First-principles data

We ran hybrid DFT (HSE06) on cadmium substituting for gallium (Cd_Ga) in zinc-blende GaN in F-43m (1 in 16) and found that its computed largest E_g near the Fermi energy is 2.647 eV and its computed energy gap between occupied and unoccupied states is 0.000 eV. Measurements on undoped GaN (zincblende, F-43m) find a band gap of 3.3 eV (0 K).
We ran DFT-PBEsol on ZrTi2Pd4Sb4 in I-42m and found that its ΔE_mix vs. I-42m Zr3Pd4Sb4 and I-42m Ti3Pd4Sb4 is 8.969 meV per atom.
When rhombohedral Ge7Sb in R3m is calculated with DFT-PBEsol, the volume per atom is 20.1 Å^3/atom.
When the (1 1 0) orthorhombic TiTaMo3 surface in Fmm2 (10.4 Å film) is calculated with r²SCAN+SOC (remark: doubtful: it includes the strain energy of another functional's geometry), the surface formation energy is 2.95 J/m^2.
We ran DFT (r2SCAN) on Zn substituting for Ge in Co6SiGe2 in P-62m (1 in 6) and found that its unit-cell parameter a is 6.630 Å, its c is 2.679 Å, its doped-site bond distance d_avg, averaged over the 11 nearest neighbours is 2.507 Å and its per-atom volume change ΔV/V_0 is -0.246 %.
We ran HSE06+D3(BJ) on gallium substituting for tungsten (Ga_W) (site 1 of 3) in trigonal W3VS7Te in P3m1 (1 in 12) and found that its mean density of states in a window of roughly ±0.4 eV centred on E_F is 0.122 states/eV per atom, its DOS spin polarization near E_F is -7.05 %, its net spin magnetisation per cell is 4.437 μ_B and its largest local magnetic moment (spin contribution) is 1.256 μ_B.
We ran DFT-PBEsol on Rh substituting for Ti in C54 TiSi2 in Fddd (6.25% Rh) and found that its mean density of states in a window of roughly ±0.4 eV centred on E_F is 0.341 states/eV per atom.
We ran HISS on the (1 0 0) tetragonal K2MnI5 surface in I4mm (12.5 Å film) and found that its ionization potential (IP) is 6.75 eV.
When BaCuCrTe3 in P21/m is calculated with r²SCAN+rVV10 (remark: doubtful: it includes the strain energy of another functional's geometry), the formation energy is -0.89 eV/atom.
When the (11-20) trigonal HfTiAsP surface in P-3m1 (3.6 Å film) is calculated with DFT-PBEsol, the mean distance to the closest neighbouring atom is 2.453 Å, the film thickness (nucleus to nucleus) is 2.646 Å and the shortest interatomic distance is 2.370 Å.
We ran HISS on a neutral Ge vacancy (site 2 of 4) in Y3Fe2Ge7 in P2/m (24-atom cell) and found that its mean density of states in a window of roughly ±0.4 eV centred on E_F is 0.297 states/eV per atom, its DOS spin polarization near E_F is -7.14 %, its net spin magnetisation per cell is 10.46 μ_B and its largest local magnetic moment (spin contribution) is 2.711 μ_B.
We ran DFT-PBEsol on monoclinic HfZrSn2O8 in Pm and found that its computed largest E_g near the Fermi energy is 2.837 eV and its computed energy gap between occupied and unoccupied states is 2.837 eV.
We ran GFN1-xTB (tight binding) on a neutral selenium-site vacancy (V_Se) (site 7 of 8) in monoclinic NbW2MoSe8 in Cm (24-atom cell) and found that its mean density of states in a window of roughly ±0.4 eV centred on E_F is 0.198 states/eV per atom.
We ran HISS on neutral nitrogen at an interstitial site (N_i) in tetragonal TiVGe in I4/mmm (30-atom cell) and found that its mean density of states in a window of roughly ±0.4 eV centred on E_F is 0.354 states/eV per atom.
We ran HSEsol on the (100) surface of Li2Ba2ThS5 in C2/m (12.0 Å film) and found that its EA is 2.61 eV.
When a neutral yttrium-on-rhodium antisite defect (Y_Rh) (site 1 of 3) in orthorhombic Y6RuRh5 in Cmmm (36-atom cell) is calculated with hybrid DFT (HSE06), the mean density of states in a window of roughly ±0.4 eV centred on E_F is 0.328 states/eV per atom.
We ran DFT (LDA) on a two-dimensional crystal of trigonal NiSe in P-3m1 (4 layers) and found that its work function is 4.90 eV.
When the (1 0 0) tetragonal ScFeSi surface in P4/nmm (11.7 Å film) is calculated with DFT-PBEsol, the net spin moment is 0.16 μB per atom.
We ran SCAN+rVV10 on antimony substituting for germanium (Sb_Ge) (site 8 of 11) in trigonal Sn3Ge11Si2 in P3m1 (1 in 33) and found that its computed energy gap between occupied and unoccupied states is 0.000 eV.
We ran LAK on the (1 0 0) orthorhombic GaB4As5 surface in Imm2 (6.9 Å film) and found that its EA is 4.58 eV.
When a neutral W vacancy (site 1 of 4) in Ta2W4CN5 in P3m1 (48-atom cell, from the pure elements) is calculated with r²SCAN+D3(BJ)-ATM+SOC, the E_form is 1.00 eV.
We ran DFT-PBEsol on aluminum substituting for germanium (Al_Ge) (12-fold site) in rhombohedral Ta8Ge5 in R-3m (1 in 10) and found that its mean density of states in a window of roughly ±0.4 eV centred on E_F is 0.591 states/eV per atom.
When the (1 0 0) orthorhombic Al3BP3As surface in Pmm2 (9.2 Å film) is calculated with DFT (r2SCAN), the ionization potential (IP) is 5.37 eV.
When monoclinic PdAu2Cu2Zn2 in C2/m is calculated with optB88-vdW, the computed band gap is 0.00 eV.